Calculated properties

Compound & Space group & Method & Lowest Γ-point phonon frequency excluding acoustic modes (imaginary reported as negative) [cm^-1] \\
\hline
ordered Ga0.5Al0.5As0.75Sb0.25 & Cmm2 & r²SCAN & 72.85 \\
ordered In0.75Ga0.25Sb0.5As1.5 & P3m1 & r²SCAN & 31.76 \\